crystal, symmetry, case, method, remark, result
amorphous In-Ga oxide (In:Ga = 1:5), -, "Ga atom (bonded to 6 O; 2.58 Å from the defect) at interstitial H (charge -1; as a hydroxyl; nearest metals Ga at 2.3 Å, Ga at 2.6 Å, In at 2.7 Å, Ga at 2.8 Å and Ga at 3.1 Å)", r²SCAN, "not checked against measurements; a learned potential made the glass; metals trap two of the electrons, and in HSE06 such forms are almost never as stable as charge +1; without the cell's charged background, about 0.2 eV higher per unit of positive charge; with the core hole its sign may differ", initial-state Ga 1s binding-energy shift (relative to its element's mean in the defect-free film) -0.58 eV; initial-state Ga 1s binding-energy shift (relative to the same atom without the defect) 0.10 eV
bilayer of MoSiGeN4 (N-Si-N-Mo-N-Ge-N from the bottom) on WSi2N4 in AbBcBbA AbBcBbA stacking, -, "stacking order: bottom → top, anions: uppercase, in-plane lattices: strained to match", rev-vdW-DF2, not checked against measurements, energy relative to AbBcBbA BcCaCcB stacking 60.07 meV per unit cell; interlayer spacing between the facing atomic planes 3.493 Å; electrostatic potential step (vacuum above minus below) -570.5 mV
HfO2, Pca21, "Si on Hf's site next to a vacancy of O, charge +1, spin 1/2, on the O site with 4 Hf at a mean 2.18 Å, about C1 symmetry, nucleus: Hf with 6 O at 2.02 to 2.26 Å, with the most spin", DD-PBE0 on HSE06 geometries, "hardly checked against measurements for such a metal; the electron may be partly the host's own; the orbital term is left out, and may be large; the isotropic part lacks core polarization", isotropic ¹⁷⁷Hf hyperfine coupling a 156 MHz; axial ¹⁷⁷Hf hyperfine coupling b (A∥ = a + 2b) 12.1 MHz
α-quartz SiO2, -, "Ge–Na complex (Ge_Si–Na_i), N↑ − N↓ equivalent to 0 μB at q = +1 and 1 μB at q = 0, higher-lying local minimum at q = 0", HISS, one charge is never the lowest (negative U); this method missed its lab check, transition level above valence band (+1/0) 7.02 eV; transition level below conduction band (+1/0) 1.96 eV